Simulation summary

crystal	symmetry	theory	result	experiment
Ba₈CaTe₃O₁₈	P2₁/c	r²SCAN	static dielectric constant ε_0 19.5	-
AgMgInBr₆	R3	r2SCAN, averaged at 300 K	average hole effective mass 6.79 mₑ	-
PbNbS₂	P6̄m2	GGA-PBEsol	magnetic moment per atom 0.00 Bohr magnetons per atom	-
AcGaO₃	Pm3̄m	HSE	calculated smallest direct gap 5.13 eV; mass per unit volume 9.40 g/cm³	-
PbS (lead(II) sulfide)	Cmcm	DD-r2SCANH with spin-orbit coupling	calculated E_g 1.39 eV	PbS (phase not stated): band gap = 0.4 eV (195 K)
NaLi₂AgSe₂	Ibam	a calculation of effective masses (r2SCAN on HSE06's structure, without spin-orbit coupling)	minimum eigenvalue of the hole effective-mass tensor 0.76 mₑ; highest hole effective mass in any crystal direction 1.08 mₑ; VB1–VB2 splitting at the VBM 0.14 eV; minimum CB to CB+1 separation ΔE_min around the CBM 0.39 eV; minimum splitting between the top two valence bands near the VBM 0.09 eV	-
Y₂GeI₂	P3̄m1	HSE	calculated E_g 0.52 eV	-
rhombohedral ZIS	-	HSE	calculated E_g 1.04 eV	band gap = 2.86 eV (300 K, direct, allowed, optical)